Calculated properties

Ti2MoZr6N3 in C2/m, #12, under uniaxial strain of -2% in the [010] direction by DFT-HSE06 → calculated energy gap 0.00 eV
Na2LaBiTeS3 in Pm, #6, under uniaxial strain of -0.5% in the [001] direction by r²SCAN+rVV10+SOC → calculated energy gap 1.60 eV
Cd4PbS4Se in R3m, #160 by DFT-PBEsol → calculated energy gap 0.93 eV
ordered Cd0.25Zn0.75S0.75Se0.25 in R3m, #160 by DFT-HSE06 → calculated energy gap 2.40 eV